Computed values

| crystal | symmetry | expt. | functional | incompressibility [GPa] |
|---|---|---|---|---|
| Au2SbSn | R3m, no. 160 | - | MACE-MPA-0 (machine-learned potential) | 67 |
| AlIn3P2Sb2 | Pmm2, no. 25 | - | PET-OMat-S+D3(BJ) (machine-learned potential) | 54 |
| KAlSe2 | C2 | - | PET-MAD-S 1.6 (machine-learned potential) | 15 |
| zinc metasilicate (ZnSiO3) | P-1, no. 2 | ZnSiO3 (ilmenite): bulk modulus 216 GPa (K' assumed 4, static compression XRD) | PBEsol | 70 |
| Nb4CN3 | P-3m1 | - | PBEsol | 333 |
| BeSe5Zn4 | R3m, no. 160 | - | PET-OMAD-S (machine-learned potential) | 64 |
| SbScSe | I4/mmm, no. 139 | - | HSE06 | 78 |
| MgPtCuGa | F-43m | - | PET-OMAD-S (machine-learned potential) | 126 |